Computed values

Bi4S3Se3 (space group Pm); r2SCAN+rVV10; electron effective mass 0.56 m₀
Cd2InGa3O8 (space group R-3m); DFT (PBEsol); electron effective mass 0.18 m₀
Ge3Sb2Se2STe3 (space group Cm); DFT-LDA; electron effective mass 0.15 m₀
AlIn2F9 (space group P-3m1); DFT (PBEsol); electron effective mass 0.48 m₀